Simulation summary

- (110)-oriented Pt1 Ru1 surface (P4/mmm), 9.5 Å film: r²SCAN+rVV10 near-Fermi-level density of states (DOS, window half-width ≈ 0.2 eV) 1.364 states/eV per atom